orthorhombic C7H9Br4NTi [Aea2] by r2SCAN+rVV10 => distance to the next valence band 0.00 eV
BaLa2F8 [C2/m] by HSE06 => calculated band gap 9.39 eV
Ba3Fe2ZrO8 [P-3m1] by r2SCAN+U => nearest neighbours (Fe–O) 1.79 Å, nearest neighbours (Zr–O) 2.10 Å, nearest neighbours (Ba–O) 2.41 Å
Ta6RhSn [Pm-3] by r²SCAN => nearest neighbours (Ta–Ta) 2.56 Å, nearest neighbours (Ta–Rh) 2.91 Å, nearest neighbours (Ta–Sn) 2.93 Å